{"formula": "orthorhombic CdHg2STe2", "sg": "Imm2", "case": "Ga-for-Hg substitution (GaHg) (next to 4 Te), on 1 of 10 sublattice sites", "xc": "r2SCAN", "cell parameter a [angstrom]": 4.475, "b [angstrom]": 4.521, "cell length c [angstrom]": 18.89, "average distance from the dopant site to its 4 nearest neighbors [angstrom]": 2.663, "change in cell volume per atom [%]": -0.331}
{"formula": "rhombohedral Pb4SSe2Te", "sg": "R3m", "case": "neutral Se antisite on the Te site (SeTe), 32-atom cell, chemical potentials of the pure elements", "xc": "PBEsol", "formation energy E_f [eV]": -0.30}